Calculated properties

* AgNiO2 [C2/c], (001) surface, 7.4 Å film: DFT-LDA DOS within ~0.2 eV of E<sub>F</sub> 0.457 states/eV per atom, spin polarisation near the Fermi level 14.52 %, maximum atom-resolved spin moment 0.647 μ_B
* Sr<sub>2</sub>CuGa(11-20) [R3m], thickness t = 4.3 Å: r2SCAN meta-GGA DOS within ~0.2 eV of E<sub>F</sub> 1.010 states/eV per atom
* CaP<sub>3</sub>(100) [C2/m], thickness t = 7.9 Å: DFT-LDA DOS within ~0.2 eV of E<sub>F</sub> 0.110 states/eV per atom
* BaCuSn(110) [C2/m], thickness t = 16.6 Å: HSE06 hybrid DFT DOS within ~0.2 eV of E<sub>F</sub> 0.300 states/eV per atom